DFT (r2SCAN) run on K2CaH3F (Immm, #71) finished: lowest optical phonon frequency at Γ (imaginary shown as negative) = 71.81 cm^-1
DFT (r2SCAN) run on Ba3HfZr2O9 (P-3m1, #164), +3.38% shear, axes [0001] and [11-20] finished: lowest optical phonon frequency at Γ (imaginary shown as negative) = 85.93 cm^-1
PET-OMat-S (machine-learned potential) run on NbW3MoC5 (P3m1, #156) finished: lowest optical phonon frequency at Γ (imaginary shown as negative) = 89.12 cm^-1
PET-OMat-S (machine-learned potential) run on Y6AlGaN2 (Fm-3m, #225), +4.5% shear, axes [110] and [001] finished: lowest optical phonon frequency at Γ (imaginary shown as negative) = 44.34 cm^-1
HSE06+D3 run on HfZrS4 (P2/m, #10), uniaxial strain ∥ [010]: -2% finished: lowest optical phonon frequency at Γ (imaginary shown as negative) = 14.64 cm^-1
DFT (PBEsol) run on In5N2PAs2 (Cm, #8) finished: lowest optical phonon frequency at Γ (imaginary shown as negative) = 40.66 cm^-1
SevenNet-0 (machine-learned potential) run on SrTiNb2O8 (C2/m), on the lattice of SrGeNb2O8 finished: lowest optical phonon frequency at Γ (imaginary shown as negative) = 56.90 cm^-1
HISS run on Ag2AlAsS4 (P1, #1) (remark: doubtful: this method may have relaxed the cell to another structure than the given one) finished: lowest optical phonon frequency at Γ (imaginary shown as negative) = 32.96 cm^-1